First-principles data

According to PBE0-D3(BJ)/SMD//B3LYP-D4, aqueous Zr-O scission with F⁻ as the etching species (ZrF3-OZr(OH)3 cluster for ZrO2) (with 3 more explicit water molecules and 1 mol dm⁻³ etchant, entering group attaches to the metal first, not the most favourable route found) (remark: this method missed its lab check; the metal has fewer neighbors than in many solids, so may react far more easily than its film; the metal may hold too few waters; ωB97M-V's barriers on metals are below measured ones; forms with a further bridge, which can be much lower, were left out) has an activation free energy at 25 °C (largest rise from the reactants or any earlier minimum) of 62.8 kJ mol⁻¹. At the r2SCAN with semicore states level, a Zn atom (bonded to 5 O at 1.98 to 2.40 Å) in amorphous ternary oxide containing indium and zinc in a mole ratio of 1 to 3 (defect-free, melt-quenched sample 2) (remark: such values missed their lab check; a learned potential made the glass) shows a ⁶⁷Zn quadrupolar coupling constant C_Q of 19.9 MHz. At the HSE06 + transition-state theory with a kT/h prefactor level, a Si dangling bond (backed by three N) near the interface of SiO2 on Si3N4 (2.0 Å into the amorphous Si3N4 from interface 1, total charge 0, reaction: Si-H → bare Si + H on a nearby anion) (remark: one path at one site in one model; the products have a lower arrangement; not checked against measurements) shows a log10 of the ZPE-corrected reverse rate constant in s⁻¹ at 125 °C of -3.9 and a log10 of the ZPE-corrected reverse rate constant in s⁻¹ at 400 °C of 3.2. According to r2SCAN+rVV10, epitaxial Au strained to the in-plane lattice of Ag(110) has a biaxial misfit strain relative to the film's own fcc (110) plane (tensile positive) of -0.6 %. According to RPA@PBEsol//r2SCAN+rVV10, AlMe3 adsorbate on Si(100)-(2×1) with every dimer atom carrying one Br (undissociated, 0.85 molecules/nm²) (remark: not checked against measurements; counts from the monomer, though the vapour can be largely dimers; at best metastable, as a reacted form is lower in r2SCAN+rVV10) has an adsorption energy, negative when adsorption is favourable of -0.31 eV. At the ωB97M-V/SMD//B3LYP-D4 level, the hydrolytic scission of the Si–O linkage of Si(NH2)(OH)2-OSiH3, a molecular model of silicon oxynitride, facilitated by H3PO4 in aqueous medium (3 additional explicit water molecules, 1 M etchant, associative mechanism) (remark: this method missed its lab check; probably overstates the barrier, as another protonated group would leave first) shows a largest free energy barrier at 25 °C measured from the reactants or any preceding on- or off-pathway minimum of 55.5 kJ mol⁻¹, a common logarithm of the transition-state theory (TST) rate per bond per second in 1 molar etchant at 25 °C of 3.1 and a common logarithm of the per-bond second-order rate constant k_2 in L mol⁻¹ s⁻¹ (Eyring theory, 25 °C, infinite dilution) of 5.9. At the RPBE//r2SCAN+rVV10 level, the reaction NH3(g) → NH2* + H* (dissociative adsorption; NH2 goes to the Ga atom and H to the N atom) at two bonded surface atoms (bare Ga and bare N) on clean GaN(10-10) surface with one substitutional indium atom at the nearest like top-layer site not directly bonded to the reacting site (surface supercell of 1.32 nm²) (remark: not checked against measurements) shows a ΔE_rxn from the separated reactants to the product of -1.95 eV. According to ωB97M-V//r2SCAN+rVV10, the reaction O-H* + Hf(OtBu)4 → O-Hf(OtBu)3* + tBuOH (Hf(OtBu)4 = tetrakis(tert-butoxo)hafnium) at a full inhibitor layer of (dimethylamino)trimethylsilane (bound by SiMe3(NMe2) + H* → SiC3H9* + C2H7N; 2.5 per nm²), less one molecule per cell, on amorphous HfO2 with 6.7 OH per nm² (1.19 nm² cell) (remark: not checked against measurements; one patch of a glass that a learned potential made) has a transition-state energy relative to the separated reactants of 0.12 eV, an inhibitor-induced shift in transition-state energy (inhibited minus uninhibited surface, each at its best site) of 2.24 eV, a ΔE_rxn (separated reactants → adsorbed products) of -0.25 eV and a reaction energy to the fully separated products, referenced to the separated reactants of -0.47 eV.